Simulation summary

Crystal	Space group	Theory	Remark	Result
Cs2PtGe2	P-3m1	PBE	-	calculated bandgap 0.27 eV
Ba2TiMnO6	Fm-3m	PBEsol	not the ground state	atomic volume 12.0 Å³ per atom